{"formula": "BaSrGe3(001) surface", "sg": "Cmcm", "case": "10.5 Å thick film", "xc": "optB88-vdW", "work function [eV]": 2.67}
{"formula": "PdCrO4(110) surface", "sg": "I4_1md", "case": "6.7 Å thick film", "xc": "LDA", "density of states within about 0.2 eV of the Fermi level [states/eV per atom]": 0.345, "spin polarisation near the Fermi level [%]": 31.93, "largest spin moment on one atom [μB]": 1.413}
{"formula": "BaSiTe3(100) surface", "sg": "P-1", "case": "5.6 Å thick film", "xc": "HSE06", "remark": "doubtful: it includes the strain energy of another functional's geometry", "surface energy [J/m²]": 0.07}
{"formula": "Fe13Ge3", "sg": "Pm-3m", "case": "Ir_{Fe} defect (site 2 of 4), 1 out of 26", "xc": "PBEsol", "substitution energy [eV]": 0.16}
{"formula": "Au5Sn", "sg": "R32", "case": "Pb substituting for Sn, 1 in 4", "xc": "OFR2", "density of states within about 0.4 eV of the Fermi level [states/eV per atom]": 0.274}
{"formula": "PdSe2", "sg": "Pa-3", "case": "V substituting for Pd, 1 in 8", "xc": "HSE06", "substitution energy [eV]": -0.74}
{"formula": "Ti4IrCo", "sg": "P4/mmm", "xc": "SOGGA", "density of states within about 0.4 eV of the Fermi level [states/eV per atom]": 0.773, "spin polarisation near the Fermi level [%]": -0.19, "largest spin moment on one atom [μB]": 0.315}
{"formula": "CaAuInGa(100) surface", "sg": "C2/m", "case": "10.4 Å thick film", "xc": "BEEF-vdW", "work function [eV]": 3.37}
{"formula": "Ni6BSi2", "sg": "P31m", "xc": "HSE12", "density of states within about 0.4 eV of the Fermi level [states/eV per atom]": 0.262}
{"formula": "LaTiNO2", "sg": "I2_12_12_1", "case": "Cl_{O} defect (5-fold site), 25% Cl substitution", "xc": "PBEsol", "remark": "doubtful: the moment doesn't fit the electron count, so bands are partly filled on this k-mesh", "net spin moment of the cell [μB]": 0.787, "largest spin moment on one atom [μB]": 0.333}
{"formula": "Tl2ZrSe3", "sg": "P2_1/m", "case": "neutral Va_{Se} defect (3-fold site), 24-atom simulation cell, with respect to the elemental phases", "xc": "OFR2", "remark": "doubtful: it includes the strain energy of another functional's geometry", "formation energy [eV]": 3.41}
{"formula": "SnZnO2", "sg": "P-1", "case": "neutral Sn_{i} defect, 32-site supercell", "xc": "HISS", "theoretical widest gap near the Fermi level [eV]": 0.881, "theoretical gap between filled and empty levels [eV]": 0.881}
{"formula": "MgPd2(001) surface", "sg": "Pnma", "case": "12.2 Å thick film", "xc": "HISS", "work function [eV]": 4.06}
{"formula": "Co10CuNi", "sg": "Cm", "xc": "EAM (force field)", "volume [Å³ per atom]": 11.2}
{"formula": "β-Mg2P2O7", "measured": "Mg2P2O7 (monoclinic, P21/c): density 3.06 g/cm³", "xc": "PBEsol", "density [g/cm³]": 3.147, "mean distance to the nearest neighbour [Å]": 1.629, "lattice constant a [Å]": 6.448, "lattice constant b [Å]": 8.302, "lattice constant c [Å]": 4.511, "β of the conventional cell [°]": 103.4}
{"formula": "Pt3SSe3Te2", "sg": "P1", "case": "Sb_{Te} defect (site 1 of 2), 1 out of 8", "xc": "r2SCAN", "remark": "doubtful: it relaxed to a cell whose proportions differ from the given one's by over 8%", "density of states within about 0.4 eV of the Fermi level [states/eV per atom]": 0.187}